crystal & symmetry & method & remark & result \\
\hline
monoclinic LaScGe₂O₇ & C2 & SevenNet-0+D3(BJ) (machine-learned potential) & - & wavenumber of the lowest-lying optical phonon at the Brillouin zone centre (negative if imaginary) 76.07 1/cm \\
cubic ZrRuAl₂ & F4̄3m & MGGAC & doubtful & effective mass of electrons 0.35 mₑ \\